With PBEsol on HSE06 geometries, we obtain for the Pt_Si-As_Si complex in diamond cubic elemental silicon (No. 227) (charge 0, spin 1/2, about Cs symmetry, nucleus: Pt with 3 Si at 2.31 to 2.33 Å and 1 As at 2.43 Å, part of the defect and with the most spin) (remark: transition-metal guests' couplings missed their lab check; the orbital term is left out, and may be large) a ¹⁹⁵Pt dipolar hyperfine constant A_dip (A_∥ = A_iso + 2A_dip) of 204 MHz.